Relaxed structures from a DFT study of these cases:
- W on Zn's site with added H near the interface of amorphous HfO2 on amorphous InGaZn4O7
- W on Zn's site near the interface of amorphous HfO2 on amorphous InGaZn4O7

They can include metastable forms and reference structures, such as a clean host or a free molecule. Learned potentials proposed many of the starting structures, and made any amorphous part.

A periodic cell (Ga11HHf40In11O157WZn43, charge +3), relaxed in r2SCAN:
264
Lattice="11 0 0 0 11 0 0 0 26.5684" pbc="T T T"
O 4.39 8.504 0.182
O 10.971 7.033 0.517
O 2.98 6.382 0.627
O 9.732 9.419 0.811
In 1.427 2.448 0.86
O 6.746 8.906 0.976
Zn 0.17 10.711 1.047
Zn 7.341 7.057 1.111
O 6.177 5.501 1.28
Zn 5.891 1.743 1.478
O 1.303 4.42 1.49
Zn 2.854 8.281 1.461
O 1.865 9.885 1.476
O 5.147 10.93 1.54
In 8.007 10.439 1.573
O 10.836 1.499 2.013
Zn 4.437 5.963 1.986
Zn 3.296 -0.001 2.191
O 7.81 1.395 2.226
Zn 10.188 7.865 2.158
O 2.589 1.803 2.495
O 5.371 3.222 2.569
Zn 5.531 9.094 2.58
Ga 9.284 2.332 2.746
O 8.883 4.098 2.673
Zn 6.91 4.339 2.687
O 8.435 7.234 2.767
O 4.217 7.757 2.893
Zn 1.458 5.163 3.222
O 3.439 5.396 3.622
O 0.111 6.516 3.643
O 7.033 9.956 3.594
Zn 0.958 1.82 3.744
In 3.699 3.191 3.725
O 10.238 9.175 3.888
O 3.968 10.568 4.05
In 9.035 5.697 4.117
Zn 5.768 0.23 4.406
O 1.688 3.514 4.442
Zn 8.206 8.674 4.424
O 9.938 1.887 4.495
O 7.07 4.901 4.603
Ga 3.59 7.032 4.62
O 2.173 8.365 4.61
Zn 10.116 10.946 4.675
Ga 0.383 7.969 4.767
O 5.003 2.066 5.03
O 1.219 0.293 5.168
Ga 2.707 10.044 5.214
Zn 6.322 3.391 5.441
O 8.267 7.207 5.667
O 5.024 7.404 5.725
Zn 1.046 4.689 5.906
O 10.045 4.991 5.88
Zn 9.546 3.09 6.08
Zn 6.514 6.175 6.073
O 8.876 10.451 6.079
O 2.361 6.115 6.255
O 5.986 10.882 6.42
O 0.071 7.984 6.587
Ga 1.107 1.35 6.72
O 7.741 2.469 6.711
Zn 5.36 9.014 6.72
Zn 4.611 1.337 6.761
Ga 7.681 0.557 6.923
O 0.418 3.021 6.948
O 5.344 4.552 6.867
O 3.275 9.516 6.937
In 9.452 6.595 7.329
Zn 10.157 9.632 7.314
O 2.802 1.158 7.437
Zn 3.698 5.337 7.457
Zn 1.988 7.745 7.512
O 0.024 0.352 7.85
O 7.614 5.581 7.989
In 6.595 3.679 8.359
O 6.326 8.379 8.366
O 5.162 2.096 8.482
Ga 2.649 10.519 8.519
O 7.749 0.349 8.742
Zn 0.606 3.989 8.692
O 9.333 8.478 8.717
O 10.597 5.64 8.85
O 3.455 6.978 8.815
O 2.571 4.228 8.891
O 1.462 9.138 8.884
Zn 3.273 2.432 9.231
Zn 4.605 8.42 9.386
Zn 5.765 0.635 9.529
Ga 0.223 1.006 9.583
In 6.722 6.474 9.632
O 4.205 10.312 9.645
In 7.647 9.422 9.767
O 2.037 0.83 9.886
O 10.751 2.724 9.893
O 5.257 5.022 10.084
In 10.832 8.99 10.177
O 7.264 3.181 10.336
In 3.231 5.631 10.405
Zn 8.264 1.439 10.493
Ga 10.212 6.01 10.587
O 10.125 10.955 10.62
O 6.012 8.048 10.871
O 6.865 0.079 11.029
O 8.334 6.064 11.016
O 4.024 2.193 11.089
O 0.484 7.266 11.086
Zn 5.534 3.449 11.327
In 3.4 0.111 11.543
O 8.83 8.811 11.478
Zn 10.826 2.885 11.81
Zn 8.361 4.158 11.757
O 10.444 4.839 12.007
O 2.365 4.69 12.109
O 1.724 10.005 12.13
O 9.019 2.225 12.181
O 3.568 7.104 12.183
Zn 1.859 8.123 12.247
Zn 9.395 10.446 12.37
Zn 2.751 2.776 12.516
Ga 5.111 8.091 12.491
Zn 8.022 7.433 12.559
O 4.873 9.901 12.804
Zn 6.378 0.177 12.863
O 0.988 2.067 13.078
O 5.032 4.111 13.134
H 9.9 5.851 13.142
Zn 0.945 5.436 13.222
O 3.6 1.071 13.51
Zn 3.663 5.431 13.466
O 6.292 7.062 13.521
O 8.225 0.184 13.713
O 6.435 1.955 13.684
O 8.12 4.185 13.772
O 9.506 6.501 13.816
Zn 1.1 10.897 13.774
Ga 8.304 2.214 13.929
O 1.136 7.339 13.896
O 10.355 9.775 14.022
Zn 6.397 4.988 14.18
Hf 4.74 2.367 14.666
O 8.284 8.377 14.704
Zn 4.01 10.404 14.674
O 2.867 3.292 14.779
O 0.107 4.634 14.788
W 10.404 7.984 14.797
Hf 0.847 2.732 15.049
O 4.5 8.425 15.034
O 2.131 9.768 15.136
O 3.197 5.907 15.282
O 9.656 2.572 15.352
Hf 9.193 4.851 15.529
Hf 8.555 10.238 15.451
O 0.732 0.805 15.571
Hf 6.346 7.742 15.582
Hf 2.583 7.814 15.564
O 7.299 5.935 15.77
O 5.172 3.981 15.902
O 4.845 0.773 15.984
O 0.621 7.444 16.208
O 7.648 0.889 16.256
O 10.137 9.305 16.391
O 6.825 9.509 16.441
O 7.875 3.702 16.534
Hf 3.272 4.504 16.77
O 1.576 3.359 16.903
Hf 1.159 10.417 17.012
O 5.343 6.798 17.165
O 9.678 5.679 17.446
O 2.653 8.696 17.409
Hf 6.02 0.148 17.506
Hf 8.747 2.083 17.491
Hf 6.465 4.832 17.503
Hf 10.274 7.58 17.772
O 10.4 0.725 17.945
O 2.153 0.723 18.003
O 2.841 6.003 18.121
O 4.728 4.123 18.319
Hf 0.968 2.239 18.542
O 10.167 3.248 18.462
Hf 4.071 7.68 18.495
O 4.933 9.754 18.566
O 7.765 0.516 18.735
O 8.69 8.546 18.665
O 0.227 9.382 18.697
O 7.556 3.207 18.819
O 7.461 5.897 18.916
O 5.248 1.423 19.072
O 0.495 6.941 19.349
O 2.277 3.633 19.354
Hf 9.065 4.728 19.45
Hf 9.493 10.467 19.529
O 5.606 7.457 19.845
Hf 4.205 3.123 20.029
Hf 1.817 5.485 20.093
Hf 7.66 7.667 20.224
Hf 4.434 10.807 20.276
O 2.944 7.459 20.351
Hf 1.139 8.676 20.393
O 2.487 10.178 20.36
O 0.807 1.81 20.499
Hf 7.249 1.899 20.54
O 9.164 1.164 20.696
O 10.899 4.596 20.675
O 9.002 6.366 20.881
O 8.611 9.369 21.041
O 3.487 1.458 21.078
O 5.862 3.353 21.086
O 8.537 3.656 21.1
O 3.612 4.926 21.118
O 10.992 10.283 21.066
O 6.253 0.217 21.187
Hf 10.303 2.64 21.581
Hf 4.764 7.327 21.693
Hf 1.738 0.517 21.834
O 4.616 9.407 21.815
O 0.004 7.904 22.049
O 6.744 8.057 22.146
O 1.439 5.885 22.218
Hf 10.193 5.816 22.482
O 5.856 5.839 22.573
O 7.439 2.114 22.717
Hf 9.849 9.708 22.785
O 10.967 1.115 22.885
O 1.817 3.214 22.929
Hf 6.654 3.984 22.946
O 1.819 9.595 22.92
Hf 6.324 10.053 22.855
Hf 3.048 4.649 23.108
O 10.379 3.855 23.223
O 3.56 7.135 23.299
O 8.315 5.395 23.451
Hf 1.539 7.607 23.492
O 8.209 10.68 23.473
O 4.687 3.451 23.643
O 8.907 8.091 23.701
O 2.42 0.918 23.768
Hf 7.131 7.016 24.054
O 5.652 0.44 24.218
Hf 0.624 2.385 24.475
O 10.969 6.587 24.462
O 5.907 8.731 24.526
O 10.863 9.519 24.614
Hf 7.775 1.366 24.65
O 2.464 5.609 24.826
Hf 4.084 1.86 24.881
O 7.29 3.477 24.944
Zn 9.213 4.004 24.937
O 9.589 1.934 24.975
Hf 1.898 10.354 24.991
O 5.626 5.994 25.188
O 2.213 8.339 25.265
Hf 3.961 7.08 25.461
O 2.44 2.832 25.62
Hf 9.876 8.014 25.629
O 0.023 3.958 25.782
O 3.662 10.98 25.803
O 8.167 7.015 25.888
O 0.839 0.785 26.014
Zn 5.982 4.329 26.238
Hf 5.518 10.079 26.153
O 7.296 0.209 26.257
O 5.232 2.505 26.346
Hf 1.13 5.553 26.408

A periodic cell (Ga11HHf40In11O157WZn43, charge +3), relaxed in r2SCAN:
264
Lattice="11 0 0 0 11 0 0 0 26.5684" pbc="T T T"
O 4.399 8.512 0.175
O 10.969 7.048 0.522
O 2.986 6.385 0.629
O 9.735 9.433 0.822
In 1.438 2.462 0.865
O 6.747 8.915 0.983
Zn 7.346 7.067 1.114
Zn 0.17 10.726 1.056
O 6.18 5.511 1.289
O 1.881 9.899 1.427
Zn 5.889 1.754 1.491
O 1.3 4.43 1.492
Zn 2.866 8.288 1.466
O 5.156 10.937 1.547
In 8.007 10.446 1.584
O 10.839 1.51 2.014
Zn 4.436 5.959 1.996
Zn 3.302 0.001 2.192
O 7.806 1.401 2.228
Zn 10.182 7.867 2.169
O 2.596 1.804 2.492
O 5.364 3.234 2.577
Zn 5.535 9.088 2.594
O 8.879 4.096 2.677
Zn 6.907 4.342 2.699
Ga 9.282 2.331 2.755
O 8.43 7.232 2.772
O 4.217 7.753 2.895
Zn 1.45 5.155 3.234
O 3.433 5.389 3.625
O 0.102 6.504 3.645
O 7.035 9.955 3.603
Zn 0.958 1.811 3.742
In 3.697 3.187 3.74
O 10.242 9.162 3.897
O 3.963 10.548 4.05
In 9.028 5.691 4.123
Zn 5.759 0.222 4.412
O 1.685 3.504 4.443
Zn 8.206 8.677 4.448
O 9.93 1.866 4.498
O 7.065 4.885 4.617
Ga 3.583 7.014 4.632
O 2.169 8.346 4.598
Zn 10.119 10.929 4.694
Ga 0.382 7.95 4.776
O 4.999 2.052 5.036
O 1.226 0.279 5.143
Ga 2.703 10.019 5.216
Zn 6.322 3.374 5.46
O 8.265 7.193 5.67
O 5.025 7.389 5.721
Zn 1.04 4.668 5.918
O 10.039 4.962 5.874
Zn 9.537 3.066 6.087
Zn 6.506 6.154 6.088
O 8.867 10.412 6.086
O 2.36 6.091 6.265
O 5.972 10.861 6.422
O 0.072 7.953 6.594
Ga 1.121 1.323 6.702
O 7.733 2.438 6.719
Zn 5.348 8.994 6.724
Zn 4.607 1.322 6.771
Ga 7.671 0.526 6.922
O 0.417 2.984 6.936
O 5.323 4.522 6.883
O 3.24 9.478 6.946
In 9.448 6.563 7.324
Zn 10.138 9.578 7.336
O 2.803 1.123 7.437
Zn 3.676 5.302 7.495
Zn 1.969 7.704 7.547
O 0.07 0.264 7.807
O 7.606 5.547 7.977
In 6.569 3.654 8.383
O 6.319 8.358 8.353
O 5.155 2.058 8.505
Ga 2.623 10.478 8.53
O 7.742 0.306 8.739
Zn 0.595 3.924 8.704
O 9.343 8.425 8.749
O 10.638 5.619 8.802
O 3.447 6.937 8.841
O 2.553 4.197 8.92
O 1.459 9.077 8.953
Zn 3.264 2.404 9.24
Zn 4.593 8.393 9.385
Zn 5.757 0.574 9.524
Ga 0.209 0.915 9.537
In 6.703 6.451 9.611
O 4.188 10.286 9.65
O 10.656 2.615 9.796
In 7.651 9.381 9.783
O 2.024 0.81 9.882
O 5.251 4.988 10.086
In 10.828 8.918 10.261
O 7.255 3.159 10.356
Zn 8.244 1.411 10.455
In 3.226 5.603 10.458
Ga 10.193 5.934 10.531
O 10.121 10.896 10.604
O 6.014 8.029 10.842
O 6.859 0.043 11.033
O 8.332 6.056 10.968
O 3.981 2.211 11.121
O 0.443 7.16 11.195
Zn 5.523 3.438 11.365
O 8.84 8.807 11.504
In 3.383 0.098 11.556
Zn 10.8 2.715 11.718
Zn 8.407 4.117 11.722
O 10.399 4.622 11.802
O 2.234 4.739 12.119
O 1.703 9.97 12.107
O 8.996 2.093 12.186
O 3.601 7.067 12.201
Zn 1.932 8.098 12.226
Zn 9.348 10.488 12.373
Zn 2.658 2.792 12.47
Zn 8.139 7.343 12.531
Ga 5.138 8.064 12.47
O 4.865 9.869 12.786
Zn 6.357 0.152 12.869
O 0.938 1.97 13.042
Zn 0.599 5.541 13.052
O 5.019 4.165 13.167
O 3.59 1.025 13.525
O 6.387 7.137 13.512
O 6.399 1.96 13.646
Zn 3.438 5.264 13.612
O 8.096 4.194 13.71
O 8.168 0.13 13.782
Zn 1.088 10.894 13.756
Ga 8.263 2.189 13.911
O 9.58 6.56 13.853
O 1.235 7.45 13.939
Zn 6.41 5.125 14.029
O 10.329 9.784 14.009
O 2.82 3.329 14.524
Hf 4.705 2.412 14.63
W 10.404 7.943 14.713
Zn 4.03 10.43 14.666
O 0.171 4.753 14.863
O 8.309 8.395 14.878
Hf 0.845 2.767 14.982
O 4.535 8.443 15.041
O 9.669 2.649 15.236
O 2.136 9.812 15.152
Hf 9.155 4.854 15.422
O 3.188 5.897 15.434
Hf 2.647 7.852 15.525
Hf 8.647 10.254 15.512
O 0.744 0.865 15.58
Hf 6.387 7.788 15.604
O 7.246 5.924 15.725
H 0.652 6.091 15.859
O 4.862 0.805 15.968
O 5.066 3.896 16.021
O 0.676 7.039 16.189
O 7.699 0.924 16.256
O 10.36 9.248 16.357
O 7.88 3.712 16.503
O 6.844 9.563 16.489
O 1.652 3.328 16.82
Hf 3.291 4.529 16.963
Hf 1.187 10.457 16.998
O 5.369 6.857 17.195
O 9.632 5.734 17.402
O 2.59 8.675 17.389
Hf 6.031 0.199 17.484
Hf 8.757 2.126 17.5
Hf 6.495 4.862 17.491
Hf 10.29 7.601 17.757
O 10.402 0.753 17.92
O 2.181 0.752 18.023
O 2.877 6.061 18.231
O 10.207 3.306 18.402
O 4.808 4.24 18.44
Hf 0.995 2.268 18.51
Hf 4.097 7.746 18.508
O 8.709 8.56 18.633
O 4.908 9.809 18.551
O 7.78 0.566 18.743
O 0.235 9.425 18.708
O 7.587 3.25 18.814
O 7.472 5.926 18.922
O 5.255 1.474 19.079
O 2.337 3.695 19.23
O 0.503 6.973 19.337
Hf 9.1 4.769 19.431
Hf 9.518 10.51 19.534
O 5.617 7.514 19.857
Hf 4.238 3.156 20.063
Hf 1.835 5.524 20.102
Hf 7.679 7.693 20.216
Hf 4.451 10.859 20.278
O 2.954 7.504 20.392
Hf 1.152 8.717 20.39
O 2.506 10.215 20.374
O 0.853 1.857 20.474
Hf 7.289 1.944 20.549
O 10.941 4.624 20.649
O 9.205 1.204 20.691
O 9.021 6.395 20.882
O 8.645 9.389 21.021
O 3.508 1.493 21.108
O 5.895 3.389 21.108
O 8.596 3.678 21.066
O 3.586 4.907 21.146
O 0.016 10.324 21.076
O 6.279 0.259 21.185
Hf 10.351 2.689 21.573
Hf 4.778 7.384 21.71
Hf 1.754 0.554 21.847
O 4.629 9.457 21.825
O 0.027 7.939 22.046
O 6.764 8.103 22.144
O 1.44 5.906 22.236
Hf 10.191 5.858 22.503
O 5.873 5.881 22.563
O 7.469 2.172 22.724
Hf 9.87 9.738 22.786
O 10.973 1.143 22.879
O 1.787 3.205 22.899
O 1.832 9.629 22.942
Hf 6.335 10.095 22.856
Hf 6.627 4.017 22.984
Hf 3.008 4.646 23.121
O 10.383 3.897 23.22
O 3.574 7.164 23.312
O 8.313 5.414 23.466
Hf 1.555 7.636 23.493
O 8.225 10.71 23.462
O 4.673 3.477 23.653
O 8.931 8.104 23.687
O 2.421 0.941 23.79
Hf 7.142 7.052 24.051
O 5.667 0.483 24.217
Hf 0.618 2.395 24.485
O 10.976 6.618 24.461
O 5.93 8.766 24.523
O 10.863 9.554 24.624
Hf 7.784 1.389 24.654
O 2.458 5.629 24.828
Hf 4.089 1.876 24.897
Zn 9.213 4.031 24.932
O 9.598 1.956 24.98
O 7.289 3.49 24.967
Hf 1.907 10.369 25.015
O 5.639 6.008 25.18
O 2.213 8.35 25.277
Hf 3.965 7.082 25.466
O 2.439 2.865 25.612
Hf 9.885 8.04 25.634
O 0.021 3.983 25.777
O 3.679 10.999 25.809
O 8.17 7.054 25.886
O 0.844 0.811 26.024
Hf 5.531 10.09 26.163
O 7.311 0.217 26.254
Zn 5.987 4.346 26.256
O 5.225 2.526 26.363
Hf 1.129 5.569 26.416

A periodic cell (Ga11HHf40In11O157WZn43, charge +3), relaxed in r2SCAN:
264
Lattice="11 0 0 0 11 0 0 0 26.5684" pbc="T T T"
O 4.394 8.512 0.171
O 10.966 7.051 0.516
O 2.98 6.387 0.628
O 9.731 9.435 0.814
In 1.437 2.461 0.859
O 6.744 8.915 0.979
Zn 7.344 7.068 1.111
Zn 0.168 10.726 1.053
O 6.178 5.514 1.284
O 1.878 9.899 1.428
Zn 5.889 1.754 1.485
O 1.295 4.429 1.489
Zn 2.864 8.29 1.466
O 5.154 10.939 1.542
In 8.005 10.447 1.581
O 10.837 1.512 2.007
Zn 4.435 5.962 1.992
Zn 3.3 0.004 2.186
O 7.805 1.403 2.227
Zn 10.181 7.871 2.161
O 2.595 1.806 2.487
O 5.361 3.237 2.565
Zn 5.532 9.093 2.592
Ga 9.281 2.335 2.749
O 8.877 4.1 2.671
Zn 6.904 4.344 2.694
O 8.43 7.237 2.767
O 4.216 7.756 2.891
Zn 1.451 5.16 3.228
O 3.433 5.393 3.62
O 0.103 6.51 3.637
O 7.034 9.959 3.597
Zn 0.957 1.818 3.735
In 3.697 3.192 3.732
O 10.24 9.169 3.887
O 3.968 10.554 4.042
In 9.027 5.696 4.116
Zn 5.763 0.231 4.405
O 1.686 3.509 4.437
Zn 8.206 8.682 4.44
O 9.932 1.875 4.492
O 7.062 4.895 4.61
Ga 3.582 7.019 4.629
O 2.17 8.353 4.591
Zn 10.121 10.937 4.683
Ga 0.383 7.957 4.764
O 5.002 2.061 5.028
O 1.227 0.286 5.135
Ga 2.706 10.027 5.208
Zn 6.323 3.384 5.455
O 8.261 7.2 5.663
O 5.025 7.401 5.714
Zn 1.04 4.677 5.912
O 10.038 4.973 5.867
Zn 9.54 3.075 6.081
Zn 6.502 6.165 6.084
O 8.869 10.425 6.075
O 2.362 6.098 6.255
O 5.979 10.874 6.416
O 0.073 7.961 6.582
Ga 1.123 1.334 6.693
O 7.736 2.452 6.712
Zn 5.352 9.006 6.717
Zn 4.612 1.333 6.763
Ga 7.677 0.541 6.913
O 0.418 2.995 6.929
O 5.324 4.536 6.876
O 3.252 9.489 6.934
In 9.444 6.577 7.316
Zn 10.145 9.59 7.318
O 2.807 1.133 7.422
Zn 3.673 5.308 7.493
Zn 1.97 7.712 7.535
O 0.073 0.275 7.798
O 7.602 5.567 7.987
O 6.321 8.368 8.346
In 6.571 3.673 8.376
O 5.159 2.075 8.495
Ga 2.637 10.491 8.516
O 7.753 0.324 8.732
Zn 0.582 3.937 8.7
O 9.343 8.44 8.729
O 10.627 5.635 8.794
O 3.437 6.939 8.833
O 2.546 4.2 8.915
O 1.468 9.093 8.929
Zn 3.268 2.413 9.236
Zn 4.589 8.392 9.369
Zn 5.777 0.599 9.515
Ga 0.229 0.922 9.529
In 6.705 6.456 9.635
O 4.213 10.297 9.624
O 10.642 2.611 9.775
In 7.642 9.392 9.761
O 2.043 0.818 9.873
O 5.241 4.998 10.089
In 10.832 8.931 10.23
O 7.257 3.185 10.349
Zn 8.261 1.446 10.44
In 3.215 5.609 10.456
Ga 10.176 5.964 10.522
O 10.159 10.905 10.613
O 5.978 8.034 10.836
O 6.882 0.07 11.03
O 8.325 6.082 10.998
O 4.005 2.2 11.112
O 0.435 7.185 11.172
Zn 5.525 3.448 11.356
In 3.445 0.085 11.535
O 8.815 8.827 11.469
Zn 10.807 2.726 11.698
Zn 8.418 4.14 11.732
O 10.406 4.63 11.756
O 2.243 4.712 12.11
O 1.781 9.948 12.082
O 8.992 2.139 12.175
O 3.57 7.053 12.212
Zn 1.901 8.076 12.245
Zn 9.342 10.488 12.348
Zn 2.667 2.767 12.456
Ga 5.112 8.043 12.472
Zn 8.136 7.402 12.573
O 4.924 9.861 12.802
Zn 6.407 0.155 12.868
O 0.94 1.946 13.003
Zn 0.597 5.497 13.043
O 5.024 4.126 13.179
O 3.582 0.992 13.514
O 6.345 7.065 13.485
Zn 3.436 5.223 13.616
O 6.42 1.926 13.694
O 8.133 4.192 13.745
Zn 1.194 10.902 13.703
O 8.294 0.182 13.799
O 9.622 6.594 13.85
O 10.509 9.526 13.752
Ga 8.292 2.204 13.92
O 1.147 7.366 13.943
Zn 6.429 5.088 14.021
O 2.81 3.281 14.523
Hf 4.696 2.377 14.641
O 8.21 8.518 14.633
O 0.091 4.607 14.72
W 10.419 7.989 14.743
Zn 4.022 10.378 14.657
Hf 0.833 2.716 14.959
O 4.491 8.376 14.994
O 2.14 9.755 15.125
O 9.631 2.582 15.337
O 3.128 5.847 15.43
O 0.697 0.78 15.491
Hf 9.201 4.862 15.452
Hf 6.337 7.763 15.547
Hf 2.593 7.787 15.572
Hf 8.447 10.268 15.566
O 7.268 5.949 15.718
O 4.792 0.768 15.978
O 5.037 3.87 16.032
H 9.393 7.274 15.978
O 0.606 7.514 16.235
O 7.553 0.955 16.281
O 10.139 9.406 16.294
O 7.896 3.763 16.535
O 6.76 9.526 16.489
O 1.603 3.283 16.802
Hf 1.145 10.41 16.942
Hf 3.242 4.496 16.975
O 5.348 6.838 17.167
O 2.677 8.696 17.398
Hf 5.953 0.215 17.521
Hf 8.734 2.121 17.482
Hf 6.463 4.88 17.479
O 9.755 5.667 17.492
Hf 10.312 7.576 17.825
O 10.376 0.739 17.905
O 2.128 0.709 17.958
O 2.84 6.061 18.211
O 4.786 4.251 18.446
Hf 0.969 2.23 18.498
O 10.177 3.244 18.458
Hf 4.099 7.729 18.512
O 8.712 8.563 18.643
O 4.917 9.792 18.602
O 7.761 0.539 18.743
O 0.237 9.402 18.677
O 7.562 3.23 18.82
O 7.481 5.929 18.882
O 5.215 1.465 19.069
O 2.327 3.683 19.19
Hf 9.08 4.746 19.42
O 0.509 6.979 19.385
Hf 9.501 10.504 19.515
O 5.625 7.485 19.862
Hf 4.226 3.156 20.065
Hf 1.828 5.508 20.101
Hf 7.676 7.691 20.218
Hf 4.446 10.848 20.308
O 2.96 7.497 20.392
Hf 1.158 8.725 20.397
O 2.503 10.224 20.371
O 0.858 1.852 20.47
Hf 7.292 1.939 20.553
O 10.934 4.62 20.646
O 9.199 1.191 20.692
O 9.012 6.383 20.868
O 8.63 9.392 21.025
O 3.504 1.495 21.117
O 5.887 3.381 21.104
O 8.584 3.668 21.081
O 3.567 4.886 21.141
O 0.007 10.32 21.054
O 6.273 0.262 21.195
Hf 10.346 2.681 21.561
Hf 4.779 7.384 21.714
Hf 1.749 0.556 21.847
O 4.628 9.452 21.842
O 0.016 7.936 22.043
O 6.763 8.096 22.145
O 1.434 5.9 22.234
Hf 10.191 5.845 22.487
O 5.864 5.874 22.562
O 7.457 2.163 22.729
Hf 9.869 9.74 22.778
O 10.968 1.136 22.873
O 1.786 3.201 22.901
O 1.823 9.622 22.921
Hf 6.351 10.09 22.861
Hf 6.629 4.013 22.976
Hf 3.006 4.642 23.125
O 10.38 3.887 23.212
O 3.565 7.15 23.307
O 8.314 5.417 23.456
Hf 1.545 7.63 23.489
O 8.23 10.716 23.468
O 4.672 3.475 23.65
O 8.918 8.118 23.693
O 2.419 0.934 23.786
Hf 7.14 7.047 24.054
O 5.667 0.474 24.219
Hf 0.613 2.393 24.481
O 10.966 6.615 24.454
O 5.932 8.763 24.522
O 10.867 9.55 24.616
Hf 7.78 1.393 24.658
O 2.451 5.624 24.83
Hf 4.088 1.872 24.891
Zn 9.213 4.035 24.927
O 9.595 1.957 24.98
O 7.29 3.497 24.963
Hf 1.904 10.367 25.009
O 5.633 6.009 25.18
O 2.213 8.349 25.267
Hf 3.958 7.081 25.465
O 2.438 2.859 25.608
Hf 9.88 8.042 25.628
O 0.02 3.982 25.771
O 3.675 10.997 25.806
O 8.17 7.045 25.885
O 0.842 0.807 26.018
Hf 5.528 10.09 26.159
O 7.307 0.219 26.255
Zn 5.985 4.347 26.253
O 5.23 2.523 26.354
Hf 1.123 5.569 26.416
